Computed values

r2SCAN meta-GGA run on orthorhombic IrFeSr4O8 (space group No. 65) finished: density = 6.24 g/cm3, cohesive energy = 5.34 eV/atom, electronic density of states at the Fermi level N(EF) = 0.39 per eV per atom
optB86b-vdW run on GeSbSe2I (space group C2/m) finished: density = 5.59 g/cm3, decomposition energy ΔEd (compound minus competing phases) = 25 meV atom⁻¹
r2SCAN meta-GGA run on Cs2KMnF6 (space group I4/mmm) finished: density = 4.27 g/cm3, decomposition energy ΔEd (compound minus competing phases) = -25 meV atom⁻¹, cohesive energy = 4.11 eV/atom [lab value: density = 4.25 g/cm³ (powder, X-ray diffraction)]
r2SCAN+D4 run on Bi4TeSe2 (space group R-3m) finished: density = 8.26 g/cm3, decomposition energy ΔEd (compound minus competing phases) = 26 meV atom⁻¹, electronic density of states at the Fermi level N(EF) = 0.02 per eV per atom
r2SCAN meta-GGA run on TiV2W (space group F-43m) finished: density = 9.25 g/cm3, cohesive energy = 5.49 eV/atom, electronic density of states at the Fermi level N(EF) = 0.93 per eV per atom
r2SCAN meta-GGA run on cubic Be4PtMn (space group No. 216) finished: density = 8.06 g/cm3, decomposition energy ΔEd (compound minus competing phases) = -42 meV atom⁻¹, cohesive energy = 4.53 eV/atom, electronic density of states at the Fermi level N(EF) = 0.01 per eV per atom
r2SCAN meta-GGA run on tetragonal Sn2Ni2VSc (space group No. 115) finished: density = 7.13 g/cm3, cohesive energy = 4.54 eV/atom
r2SCAN meta-GGA run on RbSrBiF6 (space group P-6) finished: density = 5.96 g/cm3, cohesive energy = 4.38 eV/atom
r2SCAN+U run on orthorhombic V2LiO5 (space group No. 63) finished: density = 3.74 g/cm3, decomposition energy ΔEd (compound minus competing phases) = 68 meV atom⁻¹
DFT (PBEsol) run on SrCuF4 (space group I4/mcm) finished: density = 4.48 g/cm3
r2SCAN meta-GGA run on monoclinic VSbO5 (space group No. 15) finished: density = 4.16 g/cm3, decomposition energy ΔEd (compound minus competing phases) = -41 meV atom⁻¹, cohesive energy = 5.04 eV/atom
DFT (PBE) run on tetragonal bismuthyl fluoride (BiOF) (space group No. 99) finished: density = 8.32 g/cm3, decomposition energy ΔEd (compound minus competing phases) = 41 meV atom⁻¹, cohesive energy = 4.03 eV/atom [lab value: BiOF (zavaritskite, P4/nmm): density = 9.21 g/cm³ (from X-ray cell)]